Calculated properties

compound; case; method; remark; E_CBM - E(2+/0) [eV]; E(2+/0) - E_VBM [eV]
self-trapped holes (a peroxide at charge +2) in amorphous InGaZnO4 of low density (4.75 g/cm³); on atoms within a few Å of an O site at the top of the valence band, originally bonded to Zn at 1.87 Å, In at 2.08 Å, In at 2.10 Å; HISS; "a learned potential made the glass; not checked against measurements, and a related check on crystals missed; one site in one model"; 2.25; 1.30